Computed values

| formula | symmetry | case | functional | remark | result | observed |
|---|---|---|---|---|---|---|
| tetragonal intermetallic Fe₃Co₄Pt | #139 | neutral Co vacancy defect, 32-atom simulation cell, with respect to the elemental phases | GGA-PBEsol | - | formation energy 1.41 eV | - |
| rhombohedral C1 Ge1 Si8 | #160 | Ga substitutional on Si (site 1 of 8), site fraction 1/32 | HSE | - | density of states within about 0.4 eV of the Fermi level 0.070 states/eV per atom | - |
| cubic intermetallic HfCrRuAl | #216 | Mo substitutional on Cr, site fraction 1/8 | r²SCAN | - | lattice constant a 6.294 Å; mean distance from the doped site to its 8 nearest neighbours 2.730 Å; change in volume per atom 0.746 % | - |
| cubic intermetallic Nb₃V | #225 | neutral Nb vacancy defect (next to 8 Nb), 32-atom supercell | r²SCAN | - | mean outward shift of the defect site's first shell of neighbours -0.201 Å; largest shift of a host atom 0.201 Å | - |
| tetragonal Cl4 Cs2 I2 Sn1 | #139 | - | M06-SX | - | hole mass (harmonic mean over directions) 1.257 m_e | - |
| monoclinic barium monoaluminate (BaAl₂O₄) | #11 | - | HSE | - | density 5.073 g/cm³; mean distance to the nearest neighbour 1.986 Å; lattice constant a 5.649 Å; lattice constant b 3.904 Å; lattice constant c 7.713 Å; β of the conventional cell 100.7 ° | BaAl2O4 (P63): density 3.99 g/cm³ |
| monoclinic As2 Ni3 Sb2 | #14 | - | DFT-LDA | - | density of states within about 0.4 eV of the Fermi level 0.517 states/eV per atom | - |
| tetragonal titanium palladium germanide (Ti₂Pd₉Ge) | #123 | Zn substitutional on Pd (site 3 of 4), site fraction 1/36 | HSE | - | substitution energy 0.36 eV | - |
| CuAuSn | F-43m | (110) surface, 4.3 Å film | HSEsol | doubtful | density of states within about 0.2 eV of the Fermi level 0.578 states/eV per atom | - |
| monoclinic sodium titanium selenide (NaTi₅Se₈) | #12 | - | r²SCAN | - | density of states within about 0.4 eV of the Fermi level 0.669 states/eV per atom | - |
| trigonal intermetallic Y₂ZrZn₃ | #164 | - | r²SCAN | - | lattice constant a 4.913 Å; lattice constant c 6.045 Å | - |
| θ-CuGa₂ | #123 | Si substitutional on Ga, Si doping level: 6.25% | v2-sregTM | - | density of states within about 0.4 eV of the Fermi level 0.264 states/eV per atom | - |